First-principles data

TiAl3 (space group I4/mmm), I trapped at a vacancy of Al, the lowest of the inequivalent Al sites, I next to 4 Ti and 8 Al | r²SCAN | I vibrational energy ħω (lowest of three modes, frozen host lattice): 18 meV | second-lowest of the three local vibrational mode energies of I (host atoms fixed): 18 meV | ħω_max of the three I modes (fixed host): 18 meV